DFT results

| Formula | Space group | System | Functional | Remark | Result |
|---|---|---|---|---|---|
| intermetallic ScPt₂Cu | #139 | - | PBEsol | - | softest optical mode frequency at q = 0 (negative if unstable) 110.3 cm⁻¹; ab-plane electron-phonon resistivity at 300 K 9.548 μΩ cm; c-axis resistivity due to electron-phonon scattering at 300 K 6.889 μΩ cm; electron-phonon coupling parameter 0.178; electron mean free path at 300 K 16.59 nm |
| InSiTe₂S | #5 | - | HSE06+D3(BJ) | - | softest optical mode frequency at q = 0 (negative if unstable) 37.28 cm⁻¹ |
| In4GaSb3As2 | R3m | - | r²SCAN | - | softest optical mode frequency at q = 0 (negative if unstable) 27.80 cm⁻¹ |
| sodium lithium zirconium oxide (Na₂Li₂ZrO₄) | #12 | - | PBEsol | - | softest optical mode frequency at q = 0 (negative if unstable) 147.2 cm⁻¹; average high-frequency dielectric constant 3.312; zero-frequency electronic refractive index (directional average) 1.820 |
| Sn₃Ge₄C | #156 | +2% [0001] uniaxial strain | PBEsol | - | softest optical mode frequency at q = 0 (negative if unstable) 34.79 cm⁻¹ |
| CsSnCO₃F | #187 | - | r²SCAN | - | softest optical mode frequency at q = 0 (negative if unstable) -258.0 cm⁻¹; average high-frequency dielectric constant 3.557; zero-frequency electronic refractive index (directional average) 1.886; birefringence (n_e − n_o) -0.133 |
| strontium aluminum oxide (SrAlO₃) | #221 | [110]–[001] shear strain: +1.5% | PBEsol | - | softest optical mode frequency at q = 0 (negative if unstable) 188.8 cm⁻¹ |
| BSi2As | I-42d | +1% biaxial strain in the (100) plane, other dimensions held | LDA | - | softest optical mode frequency at q = 0 (negative if unstable) 150.0 cm⁻¹ |
| intermetallic AgCuAl | #164 | - | SevenNet-0 (machine-learned potential) | - | softest optical mode frequency at q = 0 (negative if unstable) 48.44 cm⁻¹ |
| ordered Cd₀.₂₅Zn₀.₇₅O | #160 | (112̄0) in-plane biaxial strain of -0.8% | HSE06 | - | softest optical mode frequency at q = 0 (negative if unstable) 45.42 cm⁻¹ |
| zinc blende CuO | - | -2.4% [110] uniaxial strain | LDA | - | softest optical mode frequency at q = 0 (negative if unstable) 377.5 cm⁻¹ |
| intermetallic MnPt₃Ga₂ | #164 | - | r²SCAN | not the ground state | softest optical mode frequency at q = 0 (negative if unstable) 72.05 cm⁻¹ |
| Na2CuGaF6 | C2/m | on the lattice of Ag2CuGaF6 | r²SCAN | - | softest optical mode frequency at q = 0 (negative if unstable) 22.52 cm⁻¹; average high-frequency dielectric constant 2.163; zero-frequency electronic refractive index (directional average) 1.471 |
| yttrium gallium carbide (Y₃GaC) | #221 | - | HSE06 | doubtful: differences from other cells or methods may come from unequal k-meshes, smearings or other settings | softest optical mode frequency at q = 0 (negative if unstable) 93.60 cm⁻¹ |
| B₃PAsSb | #156 | - | PBEsol | - | softest optical mode frequency at q = 0 (negative if unstable) 102.2 cm⁻¹; average high-frequency dielectric constant 10.33; mean phonon thermal conductivity κ_ph at a temperature of 300 K 187.3 W/m·K; lattice thermal conductivity perpendicular to the c axis at 300 K 229.0 W/m·K; κ_L,c(300 K) 104.0 W/m·K; average κ_L at 300 K (isotopically pure) 218.2 W/m·K |
| lanthanum scandium oxide (LaScO₃) | #187 | lattice fixed to that of LaYO₃ | PET-MAD-S 1.6 (machine-learned potential) | - | softest optical mode frequency at q = 0 (negative if unstable) -127.3 cm⁻¹ |